At the r2SCAN meta-GGA level, Mg2PbZnS4 (space group P3m1, trigonal) (using the Mg2HgZnS4 cell parameters) shows an electron effective mass of 0.66 m_e.
According to GGA-PBEsol, Pb5CdSe3Te3 (space group P3m1, trigonal) (remark: doubtful) has an electron effective mass of 0.16 m_e.
At the GGA-PBEsol level, Cd4S3Se (space group Pm) shows an electron effective mass of 0.10 m_e.
According to HSE06+D3, carbon diselenide (space group P42/mnm, tetragonal) (at 4 gigapascals) has an electron effective mass of 0.57 m_e.
According to GGA-PBEsol, Ag3AuHg2O8 (space group P-1) (+1% uniaxial strain along [100]) has an electron effective mass of 1.27 m_e.
At the r2SCAN meta-GGA level, AgAlGeS4 (space group I-4, tetragonal) (uniaxial [001] strain of +2%) (remark: doubtful) shows an electron effective mass of 1.08 m_e.
At the GGA-PBEsol level, Cs2BaTe2 (space group Ibam) shows an electron effective mass of 0.31 m_e.
At the GGA-PBEsol level, CaZnPH (space group P63mc) shows an electron effective mass of 0.39 m_e.
According to GGA-PBEsol, delafossite CuAlO2 (space group R-3m) (+1% uniaxial strain along [0001]) has an electron effective mass of 0.65 m_e.
According to GGA-PBEsol, CdI3 (space group C2, monoclinic) (+0.8% equibiaxial strain in (100)) (remark: doubtful) has an electron effective mass of 0.68 m_e.
At the DFT-LDA level, rock salt potassium fluoride shows an electron effective mass of 0.52 m_e.
At the GGA-PBEsol level, Ba2OPo (space group P4/nmm, tetragonal) shows an electron effective mass of 0.33 m_e.